| Formula | Symmetry | System | Method | Average Bader charge of 3 Cu atoms 4.0 Å from the defect center [e] | Bader partial charge q on one copper atom lying 4.6 Å from the defect center [e] | Bader partial charge q on one oxygen atom lying 4.6 Å from the defect center [e] | Average Bader charge of 2 Cu atoms 4.8 Å from the defect center [e] | Average Bader charge of 2 Cu atoms 5.5 Å from the defect center [e] |
|---|---|---|---|---|---|---|---|---|
| Cu2O | Pn-3m | Cl on O's site next to Cl on O's site, charge 0 | r2SCAN | 0.57 | 0.23 | -1.10 | 0.59 | 0.56 |